Simulation summary

Compound & Symmetry & System & Functional & Remark & Result \\
\hline
NaBa3RuO6 & R-3c & Co substituting for Ru, 1 in 4 & r2SCAN+rVV10 & not the ground state & substitutional energy 1.91 eV \\
RbCuC2 & P42/mmc & N_{C}, 1 of 16 replaced & GGA-PBEsol & - & calculated largest energy gap near the Fermi level 1.558 eV; calculated HOMO-LUMO energy gap ΔEHL 0.000 eV \\
ZrNbMn4 & F-43m & neutral Nb_{Mn}, 24 atoms per supercell & r²SCAN & - & density of states within about 0.4 eV of the Fermi energy 0.811 states/eV per atom; spin polarization around the Fermi energy 25.01 %; net spin magnetic moment per cell 20.53 μB; maximum spin magnetic moment on a single atom 2.154 μB \\
Fe4Sn3Ge & P4/mmm & - & GGA-PBEsol & - & atomic volume 13.9 Å3/atom \\
Mo3MnRu2 & P4/mmm & - & r²SCAN & - & net magnetization 0.49 μB per atom \\
MoNi5 & F-43m & Pb_{Mo}, 1 of 4 replaced & r²SCAN & - & density of states within about 0.4 eV of the Fermi energy 1.059 states/eV per atom \\
RbCO2 & Pbam & - & HSE & doubtful: it includes the strain energy of another functional's geometry & E_f -1.59 eV atom⁻¹ \\
PNO & I212121 & neutral N vacancy, 48-atom cell, from the pure elements & r²SCAN & - & energy of formation 3.19 eV \\
Ti3WSi8 & C222 & - & r²SCAN & - & cell length a 8.202 angstrom; length of lattice vector b 8.505 angstrom; cell parameter along the c axis 4.730 angstrom \\
SrRhPF & P4/nmm & Ga_{Rh}, 1 of 8 replaced & vdW-DF3-opt1 & doubtful: it includes the strain energy of another functional's geometry & substitutional energy 1.57 eV \\
Sc3InS6 & R3 & As substituting for S (site 2 of 2), 4.17% As & GGA-PBEsol & - & net spin magnetic moment per cell 1 μB; maximum spin magnetic moment on a single atom 0.386 μB \\
V3W2Al(101) surface & P4/mmm & 11.7-Å-thick slab & r2SCAN+D3(BJ) & - & surface energy 3.70 J m⁻² \\
NaRhF6(001) surface & Fm-3m & 12.5-Å-thick slab & PBEsol+DMFT & - & long-time d-shell moment in the paramagnet (maximum over sites) 1.691 μB; max. d-shell μ_inst 2.044 μB \\
Nb4W5(100) surface & I4/mmm & 14.4-Å-thick slab & r²SCAN & - & work function Φ 3.93 eV \\
IrInO4 & I41md & neutral Vac_{In}, 24 atoms per supercell & GGA-PBEsol & - & density of states within about 0.4 eV of the Fermi energy 0.607 states/eV per atom \\
La3IrPt2 & C2/m & Ag substituting for Pt (site 2 of 2), 1 in 12 & mBEEF & - & density of states within about 0.4 eV of the Fermi energy 0.620 states/eV per atom \\